First-principles data

According to r2SCAN on HSE06 geometries, an Au atom occupying a Si lattice site in 4H-SiC (P63mc) (4H polytype, charge +1, spin 1, on the hexagonal site of Si, about Cs symmetry, nucleus: Au with 4 C at 2.09 to 2.14 Å, part of the defect, 2.14 Å from the atom with the most spin) (remark: transition-metal guests' couplings missed their lab check; the ground state is unsure; the orbital term is left out, and may be large) has an A_iso(¹⁹⁷Au) of -74.1 MHz and an axial hyperfine constant b of the ¹⁹⁷Au nucleus (where A∥ = a + 2b) of -9.45 MHz.